Simulation summary

The (010) surface plane of orthorhombic CoTe2 was studied in r²SCAN, where its work function equals 4.7 eV.
The (105) surface of Ca3YO4 (I4/mmm) was studied in r²SCAN, where its work function equals 3.0 eV.
The (10-1) surface plane of KHg (P-1, #2) was studied in r²SCAN, where its work function equals 1.9 eV.
Within r²SCAN, the (01-12) surface plane of Li4ZnGa2 (R-3m, #166) is found to have a work function of 3.1 eV.
The (310) surface of TaV4C5 (I4/m) was studied in r²SCAN, where its work function equals 4.1 eV.
The (11-20) surface plane of Mn3Ni2Rh (P-3m1, #164) was studied in r²SCAN, where its work function equals 4.4 eV.
The (112) surface plane of ZrPd2 (I4/mmm, #139) was studied in r²SCAN, where its work function equals 3.9 eV.
The (110) surface plane of Na7SrMgPd (P4mm, #99) was studied in r²SCAN, where its work function equals 2.7 eV.
Within r²SCAN, the (001) surface plane of Ho2Pt (Pnma, #62) is found to have a work function of 2.9 eV.
Within LDA, the (0001) surface plane of NbC8 (P6/mmm, #191) is found to have a work function of 3.1 eV.
The (201) surface plane of Ti5Pb3 (Cmcm, #63) was studied in r²SCAN, where its work function equals 3.9 eV.
Within r2SCAN+rVV10, the (001) surface plane of Ba2SnSbO6 (P4/mmm, #123) is found to have a work function of 4.9 eV.
The (111) surface plane of AgBr2 (P4/nmm, #129) was studied in r2SCAN+rVV10, where its work function equals 6.2 eV.
The (110) surface plane of LuNiZnSi2 (I-4m2, #119) (NM calculation) was studied in r²SCAN, where its work function equals 4.3 eV.
Within r²SCAN, the (103) surface plane of Ba3Ag4Ga4 (Immm, #71) is found to have a work function of 2.6 eV.
Within r²SCAN, the (0001) surface plane of KSc3Te4 (R-3m, #166) is found to have a work function of 1.6 eV.